Calculated properties

B2 ScAg in Pm-3m, neutral Ag vacancy defect (Vac_Ag) / r2SCAN with the RPA's correction / energy of a vacancy of the most electronegative element with the RPA's correction: 1.51 eV
CaLaAlO4 in I4mm, neutral O vacancy defect (Vac_O) / r2SCAN with the RPA's correction / energy of a vacancy of the most electronegative element with the RPA's correction: 6.97 eV
W5N6 in P63/mcm, neutral N vacancy defect (Vac_N) / r2SCAN with the RPA's correction / energy of a vacancy of the most electronegative element with the RPA's correction: 3.01 eV
Zr4N3 in C2/m, neutral N vacancy defect (Vac_N) / r2SCAN with the RPA's correction / energy of a vacancy of the most electronegative element with the RPA's correction: 3.79 eV
Zr4C3 in C2/m, neutral C vacancy / r2SCAN with the RPA's correction / energy of a vacancy of the most electronegative element with the RPA's correction: 1.46 eV
Zr2TiC2 in C2/m, neutral C vacancy defect (Vac_C) / r2SCAN with the RPA's correction / energy of a vacancy of the most electronegative element with the RPA's correction: 2.29 eV
ZrSiO4 in I41/amd, neutral O vacancy / r2SCAN with the RPA's correction / energy of a vacancy of the most electronegative element with the RPA's correction: 6.16 eV
MoRu3 in P63/mmc, neutral Ru vacancy defect (Vac_Ru) / r2SCAN with the RPA's correction / energy of a vacancy of the most electronegative element with the RPA's correction: 2.97 eV
magnesium orthovanadate in Cmce, neutral O vacancy defect (Va_O) / r2SCAN with the RPA's correction / energy of a vacancy of the most electronegative element with the RPA's correction: 5.19 eV
HfTi4N4 in I4/m, neutral N vacancy / r2SCAN with the RPA's correction / energy of a vacancy of the most electronegative element with the RPA's correction: 3.22 eV